Calculated properties

Calculations on the calcium beryllium nitride CaBe2N2 (P-3m1) (compare: structure) with RPBE against the same structure yield an energy in RPBE above the lower structure in its try's report of 104 meV per atom.

With RPBE against the same structure, we obtain for KPbIF2 (I4mm) (compare: structure) an energy in RPBE above the lower structure in its try's report of 10 meV per atom.

Calculations on L12 ZrPt3 (Pm-3m) (compare: structure) with RPBE against the same structure yield an energy in RPBE above the lower structure in its try's report of 12 meV per atom.

Calculations on Bi2O3 (Iba2) (compare: structure) with RPBE against the same structure yield an energy in RPBE above the lower structure in its try's report of -3 meV per atom.

With RPBE against the same structure, we obtain for intermetallic ZrCuZn (Imma) (compare: structure) an energy in RPBE above the lower structure in its try's report of 41 meV per atom.

With RPBE against the same structure, we obtain for LaZnSn (P-6m2) (compare: structure) an energy in RPBE above the lower structure in its try's report of 33 meV per atom.

With RPBE against the same structure, we obtain for rutile NbO2 (P42/mnm) (compare: structure) an energy in RPBE above the lower structure in its try's report of 35 meV per atom.

Calculations on monoclinic Dy2O3 (C2/m) (compare: structure) with RPBE against the same structure yield an energy in RPBE above the lower structure in its try's report of 58 meV per atom.

Calculations on intermetallic BaRh2Zn (R-3m) (compare: structure) with RPBE against the same structure yield an energy in RPBE above the lower structure in its try's report of 57 meV per atom.

With RPBE against the same structure, we obtain for the tantalum cobalt germanide TaCoGe (Pnma) (compare: structure) an energy in RPBE above the lower structure in its try's report of 77 meV per atom.

Calculations on the cobalt oxide Co3O4 (Cmmm) (compare: structure) with RPBE against the same structure yield an energy in RPBE above the lower structure in its try's report of 43 meV per atom.

Calculations on the rubidium potassium scandium fluoride Rb2KScF6 (R3) (compare: structure) with RPBE against the same structure yield an energy in RPBE above the lower structure in its try's report of 19 meV per atom.